Computed values

PET-OMat-S (machine-learned potential) predicts that rhombohedral TiV2CrC4 in R3m ((0001) plane strained biaxially by +1.5%) has a cell volume per atom of 9.3 A^3/atom.